At the transition-state theory on r2SCAN+rVV10 level, the reaction Si4H10(g) → Si2H5* + Si2H5* (dissociative adsorption; the two halves go to the two atoms of one dimer) at whichever two nearby dimer atoms give the lowest path (bare Si and bare Si) on clean Si(001) 2×1 (cell cross-section 2.36 nm² parallel to the surface) (remark: this method missed its lab check on barriers) shows a lg(k/s⁻¹), adsorbed state → TS, at 800 °C of 10.5 and a lg(k/s⁻¹), adsorbed state → TS, at 1000 °C of 10.8.